First-principles data

crystal & space group & system & theory & remark & result \\
\hline
OH* on Hf/N-terminated HfN(100) & - & A = 1.03 nm² & optB88-vdW//rev-vdW-DF2 & not checked against measurements; the surface itself rearranges; lies above a mixture of thinner and denser layers in rev-vdW-DF2; the program warned about an electronic state & mean formation energy per adsorbate (10.7 per nm², against H2O(g) and H2(g)) -1.89 eV \\
InCl3 on wurtzite-type ZnO(10-10) bearing 3.0 singly coordinated OH, 3.0 bridging OH and 3.0 molecular H2O per nm² & - & coverage 0.75 × 10¹⁴ cm⁻², molecular state & r2SCAN+rVV10 & a bond of the surface opens & net Bader charge on the adsorbate -0.15 e; vacuum level shift on adsorption 1.22 eV \\
wz-ZnO:Li,Sc with 25% Li and 25% Sc as percentages of all cation sites & - & stress-free, Zn24Li12Sc12O48 SQS supercell, one configuration, monodomain & r²SCAN & the same calculation in r2SCAN+rVV10 missed its lab check; uncertain, as one strain is very soft & piezoelectric constant d33 114.0 pm/V; piezoelectric constant d31 -46.1 pm/V; piezoelectric constant d15 -5.1 pm/V \\
In4AsP3 & P-43m & F on P's site, an ordered alloy & G0W0 from r2SCAN + r2SCAN+rVV10 relaxation energies & not converged with the cell's size; not checked against measurements & transition level above valence band (+2/0) 0.47 eV \\
clean W(110) & - & Si atom (bonded to 2 N and 2 C) of intact adsorbed SiMe2(NMe2)2, adsorbate coverage of 0.88 per nm² & r2SCAN ΔSCF on r2SCAN+rVV10 geometries & not checked against measurements; at best metastable, as a reacted form is lower; the hole is probably overscreened in this small cell & core-level Si 2p3/2 binding-energy shift (relative to Si bonded to 2 N and 2 C in gaseous SiMe2(NMe2)2, after adding the adsorbate-free surface's work function) 1.03 eV; final-state (screening) part of the Si 2p3/2 shift (relative to Si bonded to 2 N and 2 C in gaseous SiMe2(NMe2)2, after adding the adsorbate-free surface's work function) -1.97 eV \\
a-Si3N4 slab terminated by NH2 (4.3 nm⁻²) and NH (4.3 nm⁻²) & - & inhibitor layer of acetic acid (bound by AcOH + NH2* → C2H3O2* + NH3), supercell area of 1.16 nm² & HSE06-D3(BJ)//r2SCAN+rVV10 & r2SCAN+rVV10 missed its lab check on layers' densities and losses; one patch of a glass that a learned potential made; the slab has a lower form & saturation coverage (until sites run out or further molecules gain over 0.6 eV less than the first) 4.3 molecules per nm² \\
L12 ScPd3 & Pm-3m & - & PBEsol + Boltzmann transport & the same calculation in r2SCAN missed its lab check & phonon-limited resistivity at 295 K 11.4 μΩ cm; phonon-limited resistivity at 373 K 14.7 μΩ cm; phonon-limited resistivity at 673 K 25.9 μΩ cm \\
H adatom layer on RhAl(110) terminated by both Al and Rh atoms & - & A = 1.01 nm² & rev-vdW-DF2 & - & work function (7.9 per nm²) 4.93 eV; mean Bader charge per adsorbate (7.9 per nm²) -0.35 e; work function (11.9 per nm²) 4.74 eV; mean Bader charge per adsorbate (11.9 per nm²) -0.31 e; work function (13.8 per nm²) 4.54 eV; mean Bader charge per adsorbate (13.8 per nm²) -0.31 e \\
TiN (100), bare & - & reaction ethanedithiol → C2H5S2* + H* (by S-H scission, on the surface's metal atoms; ethanedithiol = 1,2-ethanedithiol), supercell area of 1.16 nm² & rev-vdW-DF2//r2SCAN+rVV10 & r2SCAN+rVV10 missed its lab check on barriers; a structure isn't fully relaxed & transition-state energy (relative to the separated reactants) -0.47 eV \\
orthorhombic TiSi2 & Cmcm & jump of one matrix silicon atom into an adjacent vacant silicon site, 2.38 Å hop between symmetry-equivalent Si sites (Wyckoff 4c, shortest bond Si–Si 2.38 Å), jump vector (0, 0.12, 0.5) in fractional coordinates & RPBE + a wind-force scattering model & the same calculation in r2SCAN missed its lab check; the scattering model may not suit this case; its sign is often wrong in transition metals & electron-wind coefficient K, the wind's effective charge times the resistivity (negative if pushed along the electron flow) (current along the jump) 44 μΩ cm \\
zinc-blende GaAs & F-43m & substitutional Ti impurity at the Ga site & HSE & - & distance from the Ti atom to its nearest neighbour, As (charge +1) 2.46 Å; displacement of the Ti atom from the lattice site (charge +1) 0.11 Å; distance from the Ti atom to its nearest neighbour, As (charge 0) 2.50 Å; displacement of the Ti atom from the lattice site (charge 0) 0.10 Å; distance from the Ti atom to its nearest neighbour, As (charge -1) 2.50 Å; displacement of the Ti atom from the lattice site (charge -1) 0.03 Å \\
gaseous YOBr⁺ & - & doublet, cation of: bromooxoyttrium & ωB97X-D3(BJ) & - & harmonic wavenumber (mode 1 of 3 in ascending order) 84 cm-1; harmonic wavenumber (mode 2 of 3 in ascending order) 329 cm-1; harmonic wavenumber (mode 3 of 3 in ascending order) 633 cm-1 \\